- Hf2Ti2CN2 (space group Imm2): r²SCAN+SOC DOS near E_F (about ±0.2 eV) 0.523 states/eV per atom
- Ba2La4SO7 (space group R3m): GGA-PBEsol (remark: without LO-TO splitting) highest Γ-point phonon frequency 457 cm^-1
- HfTiBS (space group R3m): r²SCAN E_f -1.21 eV atom⁻¹
- FeGaSn (space group F-43m): r²SCAN (remark: not the ground state; doubtful) volume 17.2 Å³ per atom